Simulation summary

| formula | symmetry | case | theory | remark | a_iso(²⁷Al) [MHz] | ²⁷Al anisotropic hyperfine constant b (A∥ = a + 2b) [MHz] |
|---|---|---|---|---|---|---|
| wurtzite AlN | P63mc | Ta on Al's site, charge +1, spin 1/2, about Cs symmetry, nucleus: Al with 4 N at 1.86 to 1.90 Å, 3.2 Å from the atom with the most spin, mean of 2 alike | PBEsol on HSE06 geometries | the isotropic part lacks core polarization | 24.0 | 1.73 |